First-principles data

crystal	space group	method	calculated bandgap [eV]
monoclinic CsKMgPb	P2$_{1}$/m	r2SCAN	0.34
Ni7Ge	Pmm2	PBEsol+DMFT	0.00